r2SCAN+rVV10 run on SrTiO₃ (amorphous), reaction Sr-O + H2 → Sr-H + H-O of one molecule with one Sr-O bond, at one 2.55 Å bond picked for a low transition state, with the attacked Sr bonded to 8 O, and the leaving O to 2 Ti and 2 Sr at angles of 99°, 118° and 155° to the bond, in the product (remark: a learned potential made the glass; other bonds change too; reducing the cations instead may be far more favourable; the attacked bond doesn't fully break) finished: net charge on the attacked Sr by Bader partitioning = 1.62 e, leaving O Bader charge = -1.37 e, Bader charge on the attacking H atom of the molecule = -0.65 e, Bader charge q(H) of the transferred atom = 0.63 e